First-principles data

1. bilayer 3R-MoSe2 with stacking sequence AbA-BcB from bottom to top, biaxial strain ε = +1%, site order: bottom to top, uppercase = anion: HSE06-D3(BJ) on r2SCAN+rVV10 geometries (remark: not checked against measurements) potential step (top vacuum minus bottom vacuum) -49.5 mV
2. bilayer of WSSe (S-W-Se from the bottom) on MoSSe (S-Mo-Se from the bottom) in AbA CbC stacking, stacking notation starts at the bottom, capitals mark anions, common in-plane lattice imposed on the layers: optB86b-vdW (remark: not checked against measurements) potential step (top vacuum minus bottom vacuum) 1408.3 mV, rigid-layer shear mode frequency 12.6 1/cm, LB mode frequency (rigid-layer approximation) 27.3 1/cm
3. WS2/MoS2/MoS2 heterotrilayer (top to bottom) with stacking order AbA CaC AbA, stacking notation starts at the bottom, capitals mark anions, common in-plane lattice imposed on the layers: HSE06-D3(BJ) on r2SCAN+rVV10 geometries (remark: not checked against measurements) potential step (top vacuum minus bottom vacuum) 25.6 mV, P_2D (out of plane, positive upward) 0.227 pC/m
4. 6-layer stack of BN in Ab Bc Ca Ab Bc Ca stacking, bottom-up stacking notation, uppercase anions: HSE06-D3(BJ) on r2SCAN+rVV10 geometries (remark: not checked against measurements) potential step (top vacuum minus bottom vacuum) 582.1 mV, P_2D (out of plane, positive upward) 5.154 pC/m
5. parallel bilayer of CdBr2 on InSe midway between AbbA BcA and AbbA CaB stacking, stacking notation starts at the bottom, capitals mark anions, common in-plane lattice imposed on the layers: rev-vdW-DF2 (remark: not checked against measurements) potential step (top vacuum minus bottom vacuum) 57.3 mV
6. bilayer 3R-WS2 with stacking sequence AbA-BcB from bottom to top, at 0.5 GPa vertical pressure, sites listed from the bottom up, capitals for anions: HSE06-D3(BJ) on r2SCAN+rVV10 geometries (remark: not checked against measurements) potential step (top vacuum minus bottom vacuum) -55.3 mV
7. antiparallel bilayer of PtS2 on H-MoTe2 midway between AbA BaC and AbA CbA stacking, stacking notation starts at the bottom, capitals mark anions, common in-plane lattice imposed on the layers: optB86b-vdW (remark: not checked against measurements) potential step (top vacuum minus bottom vacuum) -311.7 mV
8. untwisted (0°) bilayer of ZrS2 atop GaSe with the bottom-to-top stacking sequence AbbA BcA, stacking notation starts at the bottom, capitals mark anions, common in-plane lattice imposed on the layers: rev-vdW-DF2 (remark: not checked against measurements) potential step (top vacuum minus bottom vacuum) -72.8 mV, rigid-layer shear mode frequency 16.3 1/cm, LB mode frequency (rigid-layer approximation) 33.6 1/cm
9. MoSSe/MoSe2 heterobilayer with AbA BcB stacking (top layer S-Mo-Se from the bottom up), stacking notation starts at the bottom, capitals mark anions, common in-plane lattice imposed on the layers: rev-vdW-DF2 (remark: not checked against measurements) potential step (top vacuum minus bottom vacuum) 550.5 mV, rigid-layer shear mode frequency 20.4 1/cm, LB mode frequency (rigid-layer approximation) 32.1 1/cm
10. AbBcA BaCcB configuration of double-layer In2S3 (α-In2Se3 structure type, outer cations tetrahedral, inner cations octahedral), bottom-up stacking notation, uppercase anions: rev-vdW-DF2 (remark: not checked against measurements; a layer's own planes slip at some shifts, so it may keep its form only by symmetry) potential step (top vacuum minus bottom vacuum) 10.9 mV, rigid-layer shear mode frequency 15.5 1/cm, LB mode frequency (rigid-layer approximation) 25.9 1/cm, ⟨φ⟩_top − ⟨φ⟩_bottom (layer averages of the electrostatic potential at the atoms) 10.5 mV
11. a parallel bilayer of MoSe2 on WSe2 in AbA BcB stacking, sites lettered from the bottom, anions in capitals, strained to a common lattice: HSE06-D3(BJ) on r2SCAN+rVV10 geometries (remark: not checked against measurements) potential step (top vacuum minus bottom vacuum) -73.3 mV
12. 2L InSe in the parallel AbbA BccB structure, biaxial strain ε = -1%, site order: bottom to top, uppercase = anion: optB86b-vdW (remark: not checked against measurements) potential step (top vacuum minus bottom vacuum) -13.5 mV, rigid-layer shear mode frequency 12.8 1/cm, LB mode frequency (rigid-layer approximation) 23.1 1/cm, ⟨φ⟩_top − ⟨φ⟩_bottom (layer averages of the electrostatic potential at the atoms) -13.1 mV
13. antiparallel SnSe2 homobilayer with the stacking sequence AbC AcB, biaxial strain ε = +4%, site order: bottom to top, uppercase = anion: optB86b-vdW (remark: not checked against measurements) potential step (top vacuum minus bottom vacuum) 43.4 mV, rigid-layer shear mode frequency 21.4 1/cm, LB mode frequency (rigid-layer approximation) 29.6 1/cm, ⟨φ⟩_top − ⟨φ⟩_bottom (layer averages of the electrostatic potential at the atoms) 47.7 mV
14. bilayer 3R-WSe2 with stacking sequence AbA-BcB from bottom to top, biaxial strain ε = -2%, site order: bottom to top, uppercase = anion: HSE06-D3(BJ) on r2SCAN+rVV10 geometries (remark: not checked against measurements) potential step (top vacuum minus bottom vacuum) -37.8 mV
15. antiparallel bilayer of GaS on H-MoTe2 in AbA BaaB stacking, stacking notation starts at the bottom, capitals mark anions, common in-plane lattice imposed on the layers: rev-vdW-DF2 (remark: not checked against measurements) potential step (top vacuum minus bottom vacuum) 1.9 mV, rigid-layer shear mode frequency 15.6 1/cm, LB mode frequency (rigid-layer approximation) 28.3 1/cm
16. bilayer of GaSe-type In2SSe (Se-In-In-S from the bottom) on InSe in AbbA BccB stacking, stacking notation starts at the bottom, capitals mark anions, common in-plane lattice imposed on the layers: rev-vdW-DF2 (remark: not checked against measurements) potential step (top vacuum minus bottom vacuum) -244.8 mV, rigid-layer shear mode frequency 13.1 1/cm, LB mode frequency (rigid-layer approximation) 23.8 1/cm
17. 1L-WSSe on 1L-WSe2 (AbA/BaB, Se-W-S bottom to top), stacking notation starts at the bottom, capitals mark anions, common in-plane lattice imposed on the layers: HSE06-D3(BJ) on r2SCAN+rVV10 geometries (remark: not checked against measurements) potential step (top vacuum minus bottom vacuum) -733.1 mV
18. a bilayer of WSSe (S-W-Se from the bottom) in AbA AbA stacking, sites lettered from the bottom, anions in capitals: optB86b-vdW (remark: not checked against measurements) potential step (top vacuum minus bottom vacuum) 1403.8 mV
19. antiparallel PtSe2 homobilayer with the stacking sequence AbC AcB, biaxial strain ε = -4%, site order: bottom to top, uppercase = anion: HSE06-D3(BJ) on r2SCAN+rVV10 geometries (remark: not checked against measurements) potential step (top vacuum minus bottom vacuum) 65.6 mV
20. a parallel bilayer of GaSe-type AlTe on InSe midway between AbbA BccB and AbbA CaaC stacking, sites lettered from the bottom, anions in capitals, strained to a common lattice: rev-vdW-DF2 (remark: not checked against measurements) potential step (top vacuum minus bottom vacuum) 163.7 mV
21. parallel bilayer of PtS2 on HfS2 midway between AbC AbC and AbC BcA stacking, stacking notation starts at the bottom, capitals mark anions, common in-plane lattice imposed on the layers: rev-vdW-DF2 (remark: not checked against measurements) potential step (top vacuum minus bottom vacuum) -41.0 mV
22. bilayer of α-In2Se3-type Ga2Se3 (fourfold side down) midway between AbBcA BcCaB and AbBcA CaAbC stacking, bottom-up stacking notation, uppercase anions: optB86b-vdW (remark: not checked against measurements; rough, as the gap is nearly or fully closed) potential step (top vacuum minus bottom vacuum) -2013.8 mV
23. bilayer of PtSSe (S-Pt-Se from the bottom) on H-MoTe2 midway between AbA BcA and AbA CaB stacking, stacking notation starts at the bottom, capitals mark anions, common in-plane lattice imposed on the layers: rev-vdW-DF2 (remark: not checked against measurements) potential step (top vacuum minus bottom vacuum) 309.8 mV
24. 4-layer MoS2 slab with the stacking sequence AbA BcB AbA BcB, bottom-up stacking notation, uppercase anions: HSE06-D3(BJ) on r2SCAN+rVV10 geometries (remark: not checked against measurements) potential step (top vacuum minus bottom vacuum) -49.6 mV, P_2D (out of plane, positive upward) -0.439 pC/m
25. monolayer ZrS2 on monolayer H-MoTe2 in antiparallel AbA BaC stacking, stacking notation starts at the bottom, capitals mark anions, common in-plane lattice imposed on the layers: optB86b-vdW (remark: not checked against measurements; rough, as the gap is nearly or fully closed) potential step (top vacuum minus bottom vacuum) -444.2 mV, rigid-layer shear mode frequency 14.0 1/cm, LB mode frequency (rigid-layer approximation) 33.3 1/cm
26. bilayer of GaSe-type Ga2SSe (Se-Ga-Ga-S from the bottom) on H-MoTe2 in AbA BaaB stacking, stacking notation starts at the bottom, capitals mark anions, common in-plane lattice imposed on the layers: HSE06-D3(BJ) on r2SCAN+rVV10 geometries (remark: not checked against measurements) potential step (top vacuum minus bottom vacuum) -169.4 mV
27. bilayer of H-MoSTe (S-Mo-Te from the bottom) on MoSe2 midway between AbA BcB and AbA CaC stacking, stacking notation starts at the bottom, capitals mark anions, common in-plane lattice imposed on the layers: optB86b-vdW (remark: not checked against measurements) potential step (top vacuum minus bottom vacuum) 1366.4 mV
28. an antiparallel bilayer of HfSe2 in AbC AcB stacking, at +4% biaxial strain, sites lettered from the bottom, anions in capitals: rev-vdW-DF2 (remark: not checked against measurements) potential step (top vacuum minus bottom vacuum) 45.8 mV, rigid-layer shear mode frequency 11.8 1/cm, LB mode frequency (rigid-layer approximation) 26.6 1/cm, ⟨φ⟩_top − ⟨φ⟩_bottom (layer averages of the electrostatic potential at the atoms) 37.4 mV
29. antiparallel bilayer of H-WTe2 on H-MoTe2 in AbA BaB stacking, stacking notation starts at the bottom, capitals mark anions, common in-plane lattice imposed on the layers: HSE06-D3(BJ) on r2SCAN+rVV10 geometries (remark: not checked against measurements) potential step (top vacuum minus bottom vacuum) 29.6 mV
30. a bilayer of H-WSTe (Te-W-S from the bottom) on MoSe2 in AbA AcA stacking, sites lettered from the bottom, anions in capitals, strained to a common lattice: HSE06-D3(BJ) on r2SCAN+rVV10 geometries (remark: not checked against measurements) potential step (top vacuum minus bottom vacuum) -1451.8 mV
31. parallel bilayer of SnS2 on ZrS2 midway between AbC AbC and AbC BcA stacking, stacking notation starts at the bottom, capitals mark anions, common in-plane lattice imposed on the layers: HSE06-D3(BJ) on r2SCAN+rVV10 geometries (remark: not checked against measurements) potential step (top vacuum minus bottom vacuum) -2.2 mV
32. antiparallel SnS2 homobilayer with the stacking sequence AbC AcB, at 1 GPa vertical pressure, sites listed from the bottom up, capitals for anions: rev-vdW-DF2 (remark: not checked against measurements) potential step (top vacuum minus bottom vacuum) 30.0 mV, rigid-layer shear mode frequency 25.1 1/cm, LB mode frequency (rigid-layer approximation) 40.2 1/cm, ⟨φ⟩_top − ⟨φ⟩_bottom (layer averages of the electrostatic potential at the atoms) 30.2 mV